Simulation summary

Formula & System & Method & Remark & Result \\
\hline
Si(111), with one OH on each top Si atom & etch step (*Si)3Si(OH) + HF(g) → (*Si)2SiF(OH) + *SiH (HF breaking the Si-Si back bond), 1.15 nm² cell & HSE06-D3(BJ)//r²SCAN+rVV10 with a CCSD(T) cluster correction & r2SCAN+rVV10 missed its lab check on barriers & activation barrier relative to the adsorbed reactants 2.13 eV; transition state energy E$_{TS}$ referenced to the free reactants 1.46 eV; backward activation energy E$_{a}$,b 2.15 eV \\
α-cristobalite SiO$_{2}$(101) with 4.9 Q3 silanols (single Si-OH) per nm² & reaction O-Zr(C5H5)(NMe2)2* + O3 → O-Zr(C5H5)(NMe2)(NMeCH2-OOOH)* (oxidant's insertion; following O-H* + ZrCp(NMe2)3 → O-Zr(C5H5)(NMe2)2* + HNMe2; the grafted Zr is bonded to one O of the surface), 1.63 nm² cell & rev-vdW-DF2//r²SCAN+rVV10 & not checked against measurements; a higher saddle may lie on the way; a lower path may exist; an electron probably moves on adsorption; one determinant describes ozone poorly; the surface has already gained unpaired spins & activation barrier relative to the adsorbed state 0.19 eV; overall reaction barrier, maximum energy rise from any state to a subsequent state 0.19 eV \\
hydrogen-terminated germanium (111) with one Ge-H bond per top-layer atom & etch step (*Ge)SiF3 + H2O(g) → *GeH + SiF3(OH)(g) (H2O breaking the last Si-Ge back bond), 1.25 nm² cell & RPBE//r²SCAN+rVV10 & r2SCAN+rVV10 missed its lab check on barriers & activation barrier relative to the adsorbed reactants 1.34 eV; transition state energy E$_{TS}$ referenced to the free reactants 1.49 eV; reverse barrier from the adsorbed products 2.18 eV; overall E$_{a}$ (max. rise from any state to a later one, incl. desorption) 1.49 eV \\